Computed values

| formula | space group | system | method | remark | result |
|---|---|---|---|---|---|
| wurtzite gallium mononitride | P6₃mc, #186 | Sc substitutional on Ga complexed with a Li substitutional on Ga, spin magnetic moments of 3 and 2 μB in charge states +1 and 0, respectively | DD-r²SCAN + one-dimensional multiphonon theory with HSE06 coupling | the same atoms are lower as another defect; the spin is unsure; the carrier changes its orbital on the way; from an extrapolated curve; such values missed their lab check badly, and real capture can be far faster | σ_p(T = 300 K) for direct multiphonon capture of a hole at a defect of charge 0 2.5e-15 cm² |
| an extra F atom in amorphous Ru72B28 | - | mean over cells, without zero-point energy | r²SCAN | not checked against measurements; for H in metallic glasses such barriers are mostly above the measured ones; a learned potential made the glass | overall activation barrier per atom for permeation from F₂ in the gas phase 1.45 eV |
| AlSb (F-43m) with C replacing 3.12% of the Sb atoms (5.4×10²⁰ cm⁻³) | - | periodic dopant array, charge state q = 0, cell fixed to the undoped r2SCAN+rVV10 lattice, no SOC | HSE06 on r²SCAN geometries | not checked against measurements | energy shift on doping of the lowest component of the split conduction band minimum -0.037 eV; spectral weight carried by the lowest level arising from the conduction-band-edge splitting 54 %; energy shift on doping of the second-lowest component of the split conduction band minimum 0.073 eV; Bloch spectral weight of the next-to-lowest level of the split CB edge 37 % |
| hydroxylated α-Al2O3(0001), with 15.3 bridging OH per nm², then modified (OH replaced by Cl: 15.3 per nm²) | - | recoil ejection of Al2Cl5 from the surface, single trajectory, recoil energy 3.395 eV, whole Al₂Cl₅ group kicked along the outward surface normal, 2 Al–Cl bonds to the surface, group's Al atom 1.71 Å below the topmost atom, 1.37 nm² cell, 0 K | r²SCAN molecular dynamics | - | change in potential energy ΔU at t = 32.04 fs 0.22 eV; change in potential energy ΔU at t = 65.04 fs 0.37 eV; change in potential energy ΔU at t = 98.04 fs 0.50 eV; change in potential energy ΔU at t = 137.04 fs 0.64 eV; change in potential energy ΔU at t = 176.04 fs 0.70 eV; change in potential energy ΔU at t = 218.04 fs 0.66 eV |
| gallium monoarsenide | F4̄3m, #216 | germanium on the gallium sublattice at the As-core 30° Shockley partial dislocation, Burgers vector 1/6⟨112⟩, line along ⟨110⟩, glide plane (111), core structure: glide set, with its core atoms paired along the line, one defect per 16.0 Å of line | r²SCAN | - | shortest interatomic distance from Ge in the bulk crystal (charge state +1) 2.46 Å; Löwdin partial charge of Ge in the bulk for the +1 charge state 0.25 e |
| α-cristobalite SiO₂(101) with 4.9 Q³ silanols/nm² | - | N atom (in C4H13N2O3Si; bonded to 2 C and Si) of the adsorbed product of the step O-SiH(NMe2)2* + O3 → O-Si(NMe2)2(OOOH)* (earlier: SiH(NMe2)3 binds at O-H and loses NMe2 as HNMe2), areal coverage of 0.61 per square nanometer | r²SCAN+rVV10 | the product may have lower forms | internuclear distance of the nitrogen-carbon bond 1.45 Å; internuclear distance of the nitrogen-silicon bond 1.68 Å; z coordinate relative to the highest non-hydrogen atom of the slab without adsorbate 2.1 Å |
| tantalum(III) nitride | P6̄m2, #187 | In substitutional on N, chemical potentials bounded by the elemental phases or spontaneous vacancy formation, competing compounds not considered | PBEsol on r²SCAN geometries | not checked against measurements; may not be converged with the cell's size | heat of solution of bulk indium at the Ta-rich limit 10.77 eV; heat of solution of bulk indium at the N-rich limit 13.44 eV |
| polar orthorhombic (Pca21) Hf0.5Zr0.5O2 with Zn on 3.12% of the cation sites and W on 3.12% of the cation sites | - | stress-free, one quasi-random Hf15Zr15ZnWO64 cell, single domain, axis 1 the long one and 3 along the polarization as counted from fluorite | r²SCAN+rVV10 | - | frozen-ion piezoelectric constant e33 0.64 C/m²; e33 (internal-strain contribution) -2.27 C/m²; clamped-ion elastic modulus C33 439 GPa |
| BN | F-43m | vanadium (V, which isn't a vacancy) on B's site, charge +1, spin 1/2, about D2d symmetry, nucleus: B with 4 N at 1.55 to 1.56 Å, 5.13 Å from the atom with the most spin, mean of 8 alike | PBEsol on HSE06 geometries | not a gapped ground state in this method | ¹¹B Fermi contact term A_iso 0.40 MHz; dipolar hyperfine coupling T of ¹¹B (A∥ = a_iso + 2T) 0.16 MHz; ¹¹B nuclear quadrupole coupling eQV_zz/h -0.08 MHz; N↑ − N↓ in the atom's Voronoi cell 0.000 electrons |
| bixbyite diindium trioxide | - | N substitutional on O, spin magnetic moments of 0 and 1 μB in charge states +1 and 0, respectively | HISS | one charge is never the lowest (negative U); a lower electronic state was found; one vibration describes it poorly; such barriers missed their lab check, and real ones can be far lower | ΔE_b for electron capture, q = +1 (classical, from potential energy curves along the configuration coordinate) 0.61 eV |
| an O vacancy near the interface of SiO2 on Si0.75Ge0.25(001) strained to Si | - | 5.7 Å into the amorphous SiO2 from interface 1, total charge 0, reaction: Si-Si + a free H atom → Si• + H-Si, or a bridge of H | r²SCAN+rVV10 | one path at one site in one model; the start is hardly a minimum; not checked against measurements | relative energy of the initial state, neutral site plus free H atom as reference -0.16 eV |
| non-crystalline In-Ga oxide of metal composition In:Ga = 1:1 | - | 108 O atoms, defect-free, melt-quenched sample 7 | r²SCAN | not checked against measurements; a learned potential made the glass | mean O 1s core-level binding-energy shift in the initial-state approximation for the 9 sites bonded to 3 Ga, with respect to the mean of all O sites 0.17 eV; mean initial-state 1s binding energy of the 33 O atoms bound to 2 In and 1 Ga minus that of all O atoms -0.13 eV; mean initial-state 1s binding energy of the 10 O atoms bound to 2 In and 2 Ga minus that of all O atoms 0.30 eV; mean O 1s core-level binding-energy shift in the initial-state approximation for the 8 sites bonded to 3 In, with respect to the mean of all O sites -0.49 eV; mean initial-state 1s binding energy of the 14 O atoms bound to 3 In and 1 Ga minus that of all O atoms 0.14 eV; mean O 1s core-level binding-energy shift in the initial-state approximation for the 4 sites bonded to 4 In, with respect to the mean of all O sites -0.04 eV |